compound  method  remark  result
Ba4As2O(001)/NaYS2(0001) interface, lattice match 2  r2SCAN+rVV10  -  work of separation W_sep 0.902 J m-2; smallest cross-interface atomic separation 2.70 Å; interfacial dipole 2.45 eV
Bi2O2Se(103)/InP(110) interface  r2SCAN+rVV10  -  work of separation W_sep 0.893 J m-2; smallest cross-interface atomic separation 2.16 Å; interfacial dipole -0.308 eV
Zr-terminated CaZrO3(010) covered by TiN(001)  r2SCAN+rVV10  this method failed a lab check: a work of adhesion's change between two substrates  work of separation W_sep 2.06 J m-2; W_adh (upper limit 2 × metal surface energy) 2.06 J m-2
Al(110)/SiGe(110) interface  r2SCAN+rVV10  this method failed a lab check: work of separation  work of separation W_sep 1.81 J m-2